Relaxed structures from a DFT study of these cases:
- interstitial N in Rh2Si (Pnma)
- off-center N on Si's site in Rh2Si (Pnma)
- interstitial N next to a vacancy of Rh in Rh2Si (Pnma)
- off-center N on Rh's site in Rh2Si (Pnma)

They can include metastable forms and reference structures, such as a clean host or a free molecule. Learned potentials proposed many of the starting structures, and made any amorphous part.

A periodic cell (NRh128Si63), relaxed in r2SCAN:
192
Lattice="0 0 -14.7212 -10.9203 -7.8517 -7.3606 -10.9203 7.8517 7.3606" pbc="T T T"
Rh -11.05 -6.867 -20.634
Si -12.432 -4.91 -19.18
Si -6.989 -4.919 -19.183
Rh -10.053 -4.91 -18.918
Rh -11.786 -6.869 -17.882
Rh -13.508 -4.911 -16.955
Rh -8.056 -4.909 -16.945
Rh -10.788 -4.917 -16.155
Si -12.152 -6.873 -15.501
Si -12.14 -2.951 -15.496
Si -17.613 -2.947 -15.505
Si -6.729 -2.934 -15.518
Rh -14.51 -2.947 -15.237
Rh -9.086 -2.943 -15.233
Rh -12.792 -4.92 -14.189
Rh -7.334 -4.906 -14.211
Rh -18.265 -0.986 -14.2
Rh -12.785 -0.98 -14.203
Rh -7.347 -0.978 -14.2
Rh -1.779 -0.982 -14.213
Si -4.173 -0.992 -13.952
Si -9.702 -4.911 -13.941
Si -15.156 -0.983 -13.938
Si -9.716 -0.975 -13.941
Rh -5.523 -2.942 -13.398
Rh -11.066 -6.887 -13.278
Rh -16.529 -2.943 -13.292
Rh -11.069 -2.946 -13.274
Rh -16.526 0.968 -13.289
Rh -11.065 0.988 -13.276
Rh -5.581 0.966 -13.304
Rh -13.798 -2.95 -12.473
Rh -8.317 -2.942 -12.492
Rh -2.848 0.95 -12.502
Rh -19.247 0.986 -12.481
Rh -13.801 0.983 -12.482
Rh -8.326 0.993 -12.467
Si -12.421 -4.915 -11.821
Si -6.954 -4.906 -11.836
Si -17.898 -0.975 -11.81
Si -12.43 -0.994 -11.83
Si -6.953 -0.978 -11.833
Si -1.494 -0.985 -11.824
Si -6.943 2.943 -11.822
Si -12.43 2.968 -11.81
Rh -10.036 -4.901 -11.568
Rh -15.525 -0.983 -11.558
Rh -10.045 -0.979 -11.562
Rh -4.577 -0.998 -11.582
Rh -15.54 2.931 -11.559
Rh -4.569 2.937 -11.568
Rh -10.068 2.962 -11.555
Rh -6.316 -2.946 -10.556
Rh -11.741 -6.852 -10.531
Rh -17.258 -2.938 -10.513
Rh -11.771 -2.943 -10.53
Rh -17.25 0.985 -10.503
Rh -11.797 0.964 -10.549
Rh -6.299 0.976 -10.533
Si -14.883 -2.941 -10.253
Si -9.39 -2.94 -10.277
Si -14.88 0.969 -10.261
Si -9.43 0.996 -10.251
Si -3.932 0.971 -10.274
Si -20.33 0.988 -10.248
Rh -13.503 -4.898 -9.615
Rh -8.035 -4.907 -9.606
Rh -18.966 -0.981 -9.576
Rh -13.51 -0.991 -9.603
Rh -8.036 -0.976 -9.613
Rh -2.589 -0.983 -9.609
Rh -13.508 2.886 -9.615
Rh -8.03 2.94 -9.607
Rh -10.756 2.87 -8.85
Rh -10.759 -4.886 -8.814
Rh -16.234 -0.978 -8.793
Rh -10.772 -0.977 -8.811
Rh -5.314 -0.988 -8.818
Rh -16.198 3.019 -8.76
Rh -5.319 2.95 -8.797
N -12.509 5.764 -8.641
Si -12.101 -6.814 -8.152
Si -12.143 -2.941 -8.15
Si -6.671 -2.947 -8.165
Si -12.137 0.979 -8.153
Si -17.609 -2.942 -8.132
Si -17.591 0.995 -8.134
Si -6.669 0.988 -8.149
Rh -14.234 4.944 -7.977
Rh -14.516 -2.951 -7.874
Rh -9.042 -2.939 -7.891
Rh -19.974 0.977 -7.868
Rh -14.503 0.996 -7.875
Rh -9.038 0.968 -7.879
Rh -3.608 0.977 -7.876
Rh -9.075 4.894 -7.871
Rh -7.318 -4.913 -6.854
Rh -12.782 -0.982 -6.852
Rh -7.304 -0.981 -6.853
Rh -1.889 -0.983 -6.87
Rh -12.692 2.967 -6.857
Rh -12.773 -4.9 -6.842
Rh -18.236 -0.98 -6.833
Rh -7.358 2.949 -6.844
Si -9.694 -4.9 -6.583
Si -15.156 -0.98 -6.584
Si -9.686 -0.989 -6.588
Si -4.261 -0.98 -6.581
Si -4.24 2.945 -6.573
Si -15.053 2.992 -6.6
Si -9.779 2.957 -6.627
Si -9.723 6.849 -6.572
Rh -16.511 -2.951 -5.918
Rh -5.602 -2.962 -5.929
Rh -11.056 -2.938 -5.926
Rh -16.505 0.998 -5.935
Rh -11.046 0.962 -5.924
Rh -5.614 1.01 -5.925
Rh -11.045 4.912 -5.853
Rh -13.759 4.89 -5.152
Rh -8.341 -2.954 -5.147
Rh -13.781 -2.939 -5.124
Rh -19.235 0.989 -5.122
Rh -13.773 1.005 -5.148
Rh -8.341 0.981 -5.14
Rh -2.891 0.954 -5.074
Rh -8.331 4.916 -5.118
Si -1.407 -0.983 -4.565
Si -17.873 -0.98 -4.457
Si -12.426 -0.98 -4.464
Si -7.065 -0.977 -4.451
Si -12.415 2.943 -4.459
Si -6.996 2.953 -4.46
Rh -15.494 -0.969 -4.205
Rh -10.043 -0.984 -4.195
Rh -4.714 -0.984 -4.234
Rh -10.039 2.942 -4.199
Rh -15.504 2.953 -4.225
Rh -4.622 2.957 -4.194
Rh -10.035 6.881 -4.175
Rh -17.228 -2.942 -3.165
Rh -11.784 -2.944 -3.16
Rh -6.384 -2.947 -3.174
Rh -17.23 0.985 -3.168
Rh -11.785 0.979 -3.168
Rh -6.383 0.989 -3.158
Rh -11.774 4.909 -3.162
Si -14.86 -2.944 -2.903
Si -9.41 -2.95 -2.905
Si -20.307 0.981 -2.891
Si -14.855 0.994 -2.915
Si -9.411 0.985 -2.895
Si -4.04 1.026 -2.891
Si -14.864 4.903 -2.906
Si -9.404 4.91 -2.885
Rh -2.623 -0.952 -2.493
Rh -18.954 -0.984 -2.228
Rh -13.51 -0.98 -2.239
Rh -8.069 -0.985 -2.214
Rh -13.507 2.946 -2.244
Rh -8.059 2.96 -2.219
Rh -16.233 2.946 -1.451
Rh -16.238 -0.983 -1.436
Rh -10.79 -0.973 -1.441
Rh -5.315 -1.002 -1.421
Rh -10.787 2.949 -1.434
Rh -5.318 2.928 -1.434
Rh -10.778 6.869 -1.433
Si -17.602 0.975 -0.787
Si -12.144 0.991 -0.776
Si -6.687 0.973 -0.773
Si -12.136 4.907 -0.764
Rh -19.979 0.985 -0.511
Rh -14.515 0.984 -0.522
Rh -9.065 0.989 -0.511
Rh -3.547 0.961 -0.546
Rh -14.518 4.905 -0.517
Rh -9.07 4.909 -0.489
Rh -7.321 2.944 0.522
Rh -12.792 2.951 0.533
Si -15.165 2.94 0.783
Si -9.698 2.946 0.79
Si -4.222 2.917 0.768
Si -9.692 6.867 0.795
Rh -11.089 4.918 1.493
Rh -13.802 4.921 2.29
Rh -8.327 4.9 2.255
Rh -10.005 6.869 3.179
Si -14.967 4.871 4.447
Rh -11.818 4.903 4.356
Si -9.423 4.896 4.487
Rh -10.743 6.865 5.942

A periodic cell (NRh127Si64), relaxed in r2SCAN:
192
Lattice="0 0 -14.7212 -10.9203 -7.8517 -7.3606 -10.9203 7.8517 7.3606" pbc="T T T"
Rh -11.062 -6.852 -20.648
Si -12.425 -4.906 -19.187
Si -6.944 -4.86 -19.154
Rh -10.052 -4.902 -18.912
Rh -11.787 -6.868 -17.897
Rh -13.517 -4.908 -16.971
Rh -8.028 -4.858 -16.966
Rh -10.785 -4.905 -16.174
Si -12.146 -6.857 -15.519
Si -6.75 -2.972 -15.495
Si -17.608 -2.946 -15.499
Si -12.142 -2.943 -15.499
Rh -14.519 -2.946 -15.241
Rh -9.098 -2.94 -15.227
Rh -7.324 -0.978 -14.285
Rh -12.785 -4.905 -14.207
Rh -7.352 -4.918 -14.191
Rh -18.253 -0.983 -14.205
Rh -12.786 -0.984 -14.207
Rh -1.859 -0.961 -14.199
Si -9.724 -4.912 -13.948
Si -15.158 -0.986 -13.94
Si -9.697 -0.976 -13.939
Si -4.237 -0.979 -13.906
Rh -11.06 -6.864 -13.287
Rh -16.524 -2.938 -13.283
Rh -11.071 -2.941 -13.266
Rh -5.619 -2.916 -13.319
Rh -16.515 0.963 -13.29
Rh -11.064 0.978 -13.279
Rh -5.62 0.957 -13.299
Rh -13.79 -2.936 -12.475
Rh -8.318 -2.932 -12.499
Rh -19.246 0.993 -12.481
Rh -13.776 0.96 -12.47
Rh -8.326 0.976 -12.503
Rh -2.885 0.985 -12.482
Si -12.401 2.903 -11.851
Si -12.418 -4.896 -11.825
Si -6.988 -4.91 -11.816
Si -17.893 -0.975 -11.824
Si -12.412 -0.987 -11.821
Si -6.98 -0.98 -11.845
Si -1.514 -0.978 -11.829
Si -6.986 2.948 -11.818
Rh -10.034 -4.9 -11.559
Rh -15.521 -0.985 -11.553
Rh -10.031 -0.988 -11.559
Rh -15.509 2.91 -11.578
Rh -10.042 2.947 -11.556
Rh -4.613 2.941 -11.564
Rh -4.611 -0.981 -11.544
Rh -11.766 -6.843 -10.536
Rh -17.257 -2.944 -10.524
Rh -11.773 -2.945 -10.518
Rh -6.337 -2.943 -10.525
Rh -17.259 0.996 -10.523
Rh -11.737 0.955 -10.516
Rh -6.35 0.981 -10.523
Si -9.396 -2.946 -10.251
Si -20.327 0.992 -10.268
Si -9.374 0.982 -10.263
Si -3.97 0.986 -10.26
Si -14.879 -2.937 -10.25
Si -14.896 0.951 -10.239
Rh -13.504 -4.9 -9.587
Rh -8.05 -4.908 -9.587
Rh -18.971 -0.977 -9.605
Rh -13.499 -0.983 -9.596
Rh -8.047 -0.987 -9.591
Rh -2.596 -0.973 -9.611
Rh -13.467 2.822 -9.556
Rh -8.05 2.954 -9.586
Rh -10.776 -4.909 -8.789
Rh -16.239 -0.977 -8.798
Rh -10.765 -0.996 -8.79
Rh -5.33 -0.971 -8.799
Rh -16.238 2.932 -8.763
Rh -5.324 2.943 -8.804
Rh -10.77 2.952 -8.8
Si -12.187 -6.867 -8.159
Si -17.609 -2.94 -8.143
Si -12.133 -2.945 -8.133
Si -6.673 -2.944 -8.136
Si -17.605 0.982 -8.139
Si -12.116 0.962 -8.125
Si -6.677 0.982 -8.126
Si -12.143 4.913 -8.136
Rh -14.511 -2.938 -7.872
Rh -9.043 -2.948 -7.856
Rh -19.979 0.987 -7.895
Rh -9.051 0.981 -7.87
Rh -3.6 0.988 -7.881
Rh -9.061 4.911 -7.873
Rh -14.536 4.953 -7.892
Rh -14.507 0.968 -7.847
Rh -1.856 -0.964 -6.87
Rh -12.784 -4.896 -6.837
Rh -7.314 -4.907 -6.827
Rh -18.25 -0.979 -6.848
Rh -12.778 -0.988 -6.833
Rh -7.321 -0.982 -6.829
Rh -12.768 2.947 -6.837
Rh -7.322 2.943 -6.83
Si -9.688 -4.908 -6.573
Si -15.161 -0.989 -6.571
Si -9.692 -0.983 -6.568
Si -4.239 -0.975 -6.576
Si -9.698 2.947 -6.579
Si -4.244 2.946 -6.581
Si -15.138 2.968 -6.58
Si -9.709 6.879 -6.584
Rh -16.529 -2.943 -5.921
Rh -11.051 -2.945 -5.912
Rh -5.597 -2.935 -5.915
Rh -16.528 0.981 -5.923
Rh -11.055 0.98 -5.914
Rh -5.595 0.97 -5.903
Rh -11.069 4.916 -5.917
Rh -13.804 4.908 -5.153
Rh -13.801 -2.948 -5.115
Rh -8.279 -2.935 -5.053
Rh -19.262 0.958 -5.118
Rh -13.795 0.988 -5.117
Rh -8.322 0.972 -5.1
Rh -2.868 0.992 -5.126
Rh -8.332 4.912 -5.122
Si -17.891 -0.984 -4.464
Si -12.437 -0.979 -4.456
Si -1.525 -0.965 -4.471
Si -12.427 2.95 -4.462
Si -6.957 -0.962 -4.437
Si -6.972 2.932 -4.444
Rh -15.519 -0.979 -4.195
Rh -10.065 -0.981 -4.193
Rh -4.58 -0.931 -4.178
Rh -15.536 2.947 -4.213
Rh -10.053 2.951 -4.199
Rh -4.594 2.964 -4.2
Rh -10.057 6.878 -4.205
Rh -17.251 -2.943 -3.162
Rh -11.796 -2.942 -3.164
Rh -17.258 0.981 -3.164
Rh -11.792 0.986 -3.166
Rh -11.797 4.914 -3.171
Rh -6.216 -2.882 -3.082
Rh -6.298 1.001 -3.127
Si -14.88 -2.947 -2.9
Si -9.428 -2.929 -2.888
Si -20.325 0.975 -2.903
Si -14.883 0.986 -2.903
Si -9.419 0.985 -2.899
Si -3.944 1.047 -2.892
Si -14.875 4.905 -2.932
Si -9.418 4.914 -2.904
N -4.429 -1.973 -2.289
Rh -13.522 2.947 -2.254
Rh -18.98 -0.987 -2.241
Rh -13.517 -0.98 -2.241
Rh -8.043 -0.965 -2.23
Rh -2.551 -0.866 -2.232
Rh -8.053 2.943 -2.232
Rh -16.248 2.939 -1.452
Rh -10.781 2.952 -1.451
Rh -10.78 6.875 -1.455
Rh -16.246 -0.983 -1.441
Rh -10.792 -0.976 -1.442
Rh -5.32 2.96 -1.433
Si -17.602 0.982 -0.777
Si -12.141 0.977 -0.786
Si -6.684 0.984 -0.789
Si -12.152 4.909 -0.79
Rh -14.53 4.912 -0.551
Rh -19.971 0.98 -0.516
Rh -14.519 0.977 -0.524
Rh -9.071 0.987 -0.515
Rh -3.653 0.966 -0.504
Rh -9.06 4.917 -0.523
Rh -12.788 2.928 0.494
Rh -7.333 2.947 0.517
Si -15.174 2.944 0.757
Si -4.243 2.947 0.783
Si -9.707 2.95 0.774
Si -9.705 6.879 0.776
Rh -11.064 4.903 1.422
Rh -13.785 4.923 2.108
Rh -8.337 4.913 2.24
Rh -10.083 6.851 3.164
Rh -11.878 4.89 4.17
Si -14.478 4.651 4.256
Si -9.444 4.907 4.471
Rh -10.79 6.867 5.916

A periodic cell (NRh127Si64), relaxed in r2SCAN:
192
Lattice="0 0 -14.7212 -10.9203 -7.8517 -7.3606 -10.9203 7.8517 7.3606" pbc="T T T"
Rh -11.054 -6.859 -20.621
Si -12.419 -4.908 -19.183
Si -6.969 -4.883 -19.167
Rh -10.039 -4.902 -18.913
Rh -11.778 -6.868 -17.881
Rh -13.515 -4.91 -16.969
Rh -8.042 -4.892 -16.949
Rh -10.782 -4.912 -16.17
Si -12.144 -6.869 -15.502
Si -17.61 -2.946 -15.502
Si -12.137 -2.942 -15.505
Si -6.737 -2.946 -15.529
Rh -14.515 -2.943 -15.244
Rh -9.092 -2.943 -15.234
Rh -7.331 -0.981 -14.276
Rh -12.779 -4.898 -14.213
Rh -7.346 -4.913 -14.202
Rh -18.251 -0.981 -14.205
Rh -12.784 -0.981 -14.208
Rh -1.838 -0.981 -14.164
Si -9.718 -4.914 -13.944
Si -15.158 -0.981 -13.942
Si -9.701 -0.981 -13.937
Si -4.275 -0.981 -13.902
Rh -11.067 -6.869 -13.282
Rh -16.521 -2.935 -13.286
Rh -11.067 -2.94 -13.271
Rh -5.595 -2.949 -13.335
Rh -16.521 0.972 -13.286
Rh -11.067 0.977 -13.271
Rh -5.595 0.986 -13.335
Rh -13.788 -2.934 -12.484
Rh -8.322 -2.943 -12.497
Rh -19.243 0.984 -12.478
Rh -13.788 0.971 -12.484
Rh -8.322 0.98 -12.497
Rh -2.873 0.979 -12.472
Si -12.431 -4.901 -11.82
Si -6.978 -4.915 -11.821
Si -17.889 -0.981 -11.816
Si -12.42 -0.981 -11.823
Si -6.992 -0.981 -11.847
Si -1.499 -0.981 -11.801
Si -12.431 2.938 -11.82
Si -6.978 2.952 -11.821
Rh -10.059 -4.911 -11.557
Rh -15.519 -0.981 -11.555
Rh -10.039 -0.981 -11.556
Rh -4.626 -0.981 -11.553
Rh -15.511 2.925 -11.573
Rh -10.059 2.948 -11.557
Rh -4.605 2.943 -11.564
Rh -11.824 -6.885 -10.519
Rh -17.248 -2.954 -10.516
Rh -11.777 -2.939 -10.524
Rh -6.342 -2.946 -10.53
Rh -17.248 0.991 -10.516
Rh -11.777 0.976 -10.524
Rh -6.342 0.983 -10.53
Si -14.874 -2.938 -10.258
Si -9.399 -2.947 -10.263
Si -20.323 0.984 -10.259
Si -14.874 0.975 -10.258
Si -9.399 0.984 -10.263
Si -3.967 0.981 -10.268
Rh -13.508 -4.882 -9.595
Rh -8.053 -4.915 -9.596
Rh -18.966 -0.981 -9.596
Rh -13.507 -0.981 -9.598
Rh -8.046 -0.981 -9.599
Rh -2.595 -0.981 -9.606
Rh -13.508 2.919 -9.595
Rh -8.053 2.952 -9.596
Rh -10.775 -4.898 -8.805
Rh -16.241 -0.981 -8.8
Rh -10.774 -0.981 -8.795
Rh -5.325 -0.981 -8.807
Rh -10.775 2.935 -8.805
Rh -5.324 2.945 -8.807
Rh -16.231 2.975 -8.784
Si -12.08 -6.858 -8.117
Si -17.599 -2.952 -8.139
Si -12.142 -2.94 -8.138
Si -6.674 -2.947 -8.139
Si -17.599 0.989 -8.139
Si -12.142 0.977 -8.138
Si -6.674 0.985 -8.139
Si -12.08 4.896 -8.117
Rh -14.523 -2.946 -7.875
Rh -9.045 -2.939 -7.874
Rh -19.979 0.976 -7.879
Rh -14.523 0.983 -7.875
Rh -9.045 0.976 -7.874
Rh -3.598 0.983 -7.887
Rh -14.458 4.93 -7.912
Rh -9.066 4.905 -7.873
Rh -12.782 -4.906 -6.842
Rh -7.323 -4.908 -6.835
Rh -18.246 -0.981 -6.845
Rh -12.786 -0.981 -6.842
Rh -7.304 -0.981 -6.836
Rh -1.871 -0.981 -6.848
Rh -12.782 2.943 -6.842
Rh -7.323 2.945 -6.835
Si -9.693 -4.898 -6.578
Si -15.163 -0.981 -6.579
Si -9.684 -0.981 -6.571
Si -4.249 -0.981 -6.577
Si -9.693 2.935 -6.578
Si -4.239 2.948 -6.591
Si -15.144 2.954 -6.581
Si -9.699 6.87 -6.572
Rh -16.526 -2.948 -5.921
Rh -11.055 -2.944 -5.92
Rh -5.592 -2.941 -5.909
Rh -16.526 0.985 -5.921
Rh -11.055 0.981 -5.92
Rh -5.592 0.978 -5.909
Rh -11.054 4.896 -5.9
Rh -2.865 0.999 -5.154
Rh -13.796 -2.948 -5.122
Rh -8.314 -2.917 -5.106
Rh -19.261 0.971 -5.116
Rh -13.796 0.985 -5.122
Rh -8.314 0.954 -5.106
Rh -13.793 4.91 -5.112
Rh -8.323 4.905 -5.117
Si -17.891 -0.981 -4.462
Si -12.438 -0.981 -4.462
Si -1.543 -0.981 -4.46
Si -12.419 2.945 -4.462
Si -6.909 -0.981 -4.434
Si -6.969 2.92 -4.446
Rh -15.517 -0.981 -4.2
Rh -10.069 -0.981 -4.195
Rh -4.532 -0.981 -4.191
Rh -15.525 2.945 -4.204
Rh -10.039 2.939 -4.192
Rh -4.591 2.963 -4.212
Rh -10.044 6.87 -4.191
Rh -17.249 -2.941 -3.163
Rh -11.79 -2.946 -3.167
Rh -17.249 0.979 -3.163
Rh -11.79 0.983 -3.167
Rh -11.778 4.905 -3.16
Rh -6.288 -2.952 -3.148
Rh -6.288 0.989 -3.148
Si -3.923 1.028 -2.956
Si -14.875 -2.946 -2.904
Si -9.412 -2.936 -2.902
Si -20.353 0.978 -2.898
Si -14.875 0.983 -2.904
Si -9.412 0.973 -2.902
Si -14.887 4.908 -2.907
Si -9.403 4.905 -2.899
Rh -18.976 -0.981 -2.241
Rh -13.513 -0.981 -2.243
Rh -8.029 -0.981 -2.237
Rh -2.63 -0.981 -2.173
Rh -13.515 2.948 -2.248
Rh -8.042 2.929 -2.228
Rh -16.244 -0.981 -1.441
Rh -10.791 -0.981 -1.447
Rh -16.244 2.944 -1.446
Rh -10.782 2.949 -1.449
Rh -5.311 2.913 -1.424
Rh -10.783 6.87 -1.44
N -4.382 -0.981 -0.997
Si -17.61 0.983 -0.781
Si -12.137 0.979 -0.784
Si -6.737 0.983 -0.808
Si -12.144 4.906 -0.781
Rh -3.537 0.959 -0.552
Rh -19.987 0.984 -0.512
Rh -14.515 0.98 -0.523
Rh -9.092 0.98 -0.513
Rh -14.519 4.906 -0.526
Rh -9.059 4.913 -0.519
Rh -12.779 2.935 0.508
Rh -7.346 2.95 0.519
Si -15.16 2.941 0.77
Si -4.224 2.934 0.779
Si -9.718 2.951 0.778
Si -9.702 6.87 0.787
Rh -11.067 4.906 1.439
Rh -13.785 4.89 2.207
Rh -8.341 4.917 2.244
Rh -10.081 6.87 3.166
Rh -11.824 4.922 4.202
Si -14.843 4.861 4.405
Si -9.433 4.911 4.463
Rh -10.774 6.87 5.923

A periodic cell (NRh127Si64), relaxed in r2SCAN:
192
Lattice="0 0 -14.7212 -10.9203 -7.8517 -7.3606 -10.9203 7.8517 7.3606" pbc="T T T"
Rh -11.069 -6.873 -20.66
Si -12.439 -4.916 -19.19
Si -6.959 -4.877 -19.168
Rh -10.062 -4.913 -18.922
Rh -11.794 -6.873 -17.896
Rh -13.516 -4.915 -16.962
Rh -8.034 -4.871 -16.966
Rh -10.775 -4.904 -16.178
Si -12.133 -6.869 -15.508
Si -17.6 -2.948 -15.5
Si -12.138 -2.937 -15.5
Si -6.649 -3.093 -15.394
Rh -14.515 -2.946 -15.238
Rh -9.06 -2.942 -15.226
Rh -7.303 -0.957 -14.26
Rh -7.355 -4.954 -14.161
Rh -12.768 -4.902 -14.213
Rh -18.236 -0.98 -14.201
Rh -12.787 -0.98 -14.202
Rh -1.875 -0.981 -14.22
Si -9.728 -4.904 -13.948
Si -15.163 -0.982 -13.941
Si -9.678 -0.969 -13.939
Si -4.247 -0.998 -13.927
Rh -11.059 -6.87 -13.278
Rh -16.518 -2.947 -13.28
Rh -11.059 -2.933 -13.276
Rh -16.517 0.987 -13.273
Rh -11.051 0.978 -13.293
Rh -5.607 0.974 -13.288
Rh -5.612 -2.933 -13.25
Rh -13.785 -2.942 -12.484
Rh -8.324 -2.941 -12.478
Rh -19.25 0.985 -12.478
Rh -13.784 0.985 -12.48
Rh -8.322 0.955 -12.498
Rh -2.883 0.974 -12.499
Si -12.426 -4.901 -11.822
Si -6.975 -4.915 -11.795
Si -17.886 -0.977 -11.822
Si -12.427 -0.981 -11.819
Si -6.968 -0.986 -11.845
Si -1.514 -0.98 -11.83
Si -12.414 2.938 -11.826
Si -6.976 2.943 -11.817
Rh -10.05 -4.908 -11.555
Rh -15.51 -0.979 -11.558
Rh -10.054 -0.985 -11.558
Rh -10.034 2.936 -11.566
Rh -4.597 2.942 -11.565
Rh -15.503 2.952 -11.558
Rh -4.597 -0.981 -11.541
Rh -11.788 -6.866 -10.528
Rh -17.242 -2.943 -10.534
Rh -11.787 -2.949 -10.517
Rh -6.333 -2.945 -10.508
Rh -17.245 0.993 -10.528
Rh -11.775 0.982 -10.525
Rh -6.331 0.981 -10.523
Si -14.866 -2.943 -10.265
Si -9.409 -2.947 -10.261
Si -20.333 0.987 -10.261
Si -14.869 0.983 -10.264
Si -9.398 0.98 -10.266
Si -3.954 0.983 -10.265
Rh -13.516 -4.923 -9.593
Rh -8.052 -4.916 -9.591
Rh -18.969 -0.977 -9.608
Rh -13.504 -0.978 -9.6
Rh -8.052 -0.98 -9.607
Rh -2.589 -0.981 -9.598
Rh -13.5 2.941 -9.595
Rh -8.048 2.948 -9.593
Rh -10.785 -4.92 -8.795
Rh -16.239 -0.978 -8.806
Rh -10.777 -0.985 -8.806
Rh -5.323 -0.976 -8.799
Rh -16.238 2.939 -8.801
Rh -5.32 2.94 -8.797
Rh -10.777 2.952 -8.803
Si -12.198 -6.877 -8.157
Si -17.609 -2.935 -8.151
Si -12.16 4.912 -8.15
Si -12.137 -2.948 -8.138
Si -6.676 -2.948 -8.127
Si -17.607 0.976 -8.147
Si -12.135 0.981 -8.144
Si -6.683 0.987 -8.136
Rh -14.51 -2.94 -7.884
Rh -9.055 -2.949 -7.88
Rh -19.985 0.978 -7.885
Rh -14.508 0.98 -7.879
Rh -9.06 0.983 -7.88
Rh -3.588 0.984 -7.879
Rh -14.525 4.926 -7.87
Rh -9.052 4.913 -7.877
Rh -7.332 -0.982 -6.864
Rh -12.794 -4.911 -6.848
Rh -7.32 -4.903 -6.828
Rh -18.247 -0.982 -6.848
Rh -12.776 -0.982 -6.844
Rh -1.856 -0.982 -6.847
Rh -12.779 2.94 -6.842
Rh -7.33 2.946 -6.833
Si -9.691 -4.911 -6.58
Si -15.157 -0.982 -6.585
Si -9.704 -0.983 -6.588
Si -4.231 -0.977 -6.582
Si -15.159 2.946 -6.582
Si -9.7 2.949 -6.584
Si -4.226 2.945 -6.58
Si -9.693 6.873 -6.58
Rh -11.058 -2.957 -5.924
Rh -16.52 -2.94 -5.925
Rh -5.592 -2.932 -5.904
Rh -16.519 0.969 -5.918
Rh -11.061 0.993 -5.923
Rh -5.6 0.974 -5.916
Rh -11.067 4.914 -5.93
Rh -13.799 -2.954 -5.133
Rh -8.338 -2.926 -5.105
Rh -19.255 0.957 -5.1
Rh -13.797 0.987 -5.131
Rh -8.335 0.968 -5.109
Rh -2.858 0.995 -5.14
Rh -13.8 4.912 -5.13
Rh -8.33 4.909 -5.12
Si -17.876 -0.985 -4.464
Si -12.485 -0.983 -4.451
Si -1.515 -0.982 -4.464
Si -6.892 -0.949 -4.528
Si -12.437 2.951 -4.463
Si -6.963 2.923 -4.448
Rh -15.5 -0.985 -4.195
Rh -10.119 -0.981 -4.228
Rh -4.533 -0.969 -4.206
Rh -15.515 2.941 -4.195
Rh -4.583 2.946 -4.201
Rh -10.062 2.952 -4.204
Rh -10.059 6.875 -4.205
Rh -11.814 -2.95 -3.168
Rh -17.241 -2.946 -3.163
Rh -6.263 -2.892 -3.188
Rh -17.236 0.976 -3.155
Rh -11.811 0.985 -3.167
Rh -11.794 4.912 -3.17
Rh -6.308 0.996 -3.138
Si -14.868 -2.951 -2.901
Si -9.453 -2.956 -2.901
Si -20.34 0.976 -2.89
Si -14.864 0.984 -2.9
Si -9.442 0.996 -2.914
Si -3.929 0.972 -2.918
Si -14.875 4.907 -2.903
Si -9.417 4.914 -2.904
Rh -8.097 -1.007 -2.352
Rh -2.573 -0.983 -2.253
Rh -18.968 -0.983 -2.243
Rh -13.515 -0.98 -2.225
Rh -13.514 2.953 -2.236
Rh -8.05 2.956 -2.246
N -6.391 -1.557 -1.463
Rh -10.778 2.942 -1.452
Rh -10.781 6.871 -1.451
Rh -16.239 -0.986 -1.439
Rh -10.783 -0.979 -1.448
Rh -16.242 2.947 -1.435
Rh -5.317 2.967 -1.444
Si -17.593 0.985 -0.772
Si -12.145 0.979 -0.783
Si -6.656 1.056 -0.764
Si -12.139 4.907 -0.784
Rh -3.671 0.932 -0.536
Rh -19.964 0.98 -0.513
Rh -14.52 0.983 -0.514
Rh -9.039 0.982 -0.545
Rh -14.519 4.909 -0.519
Rh -9.064 4.914 -0.521
Rh -12.776 2.942 0.51
Rh -7.335 2.966 0.527
Si -15.151 2.947 0.784
Si -9.703 2.935 0.763
Si -4.245 2.938 0.77
Si -9.702 6.873 0.782
Rh -11.056 4.902 1.441
Rh -13.776 4.901 2.225
Rh -8.331 4.919 2.246
Rh -10.068 6.865 3.166
Rh -11.782 4.897 4.194
Si -14.81 4.912 4.454
Si -9.41 4.906 4.463
Rh -10.775 6.876 5.924
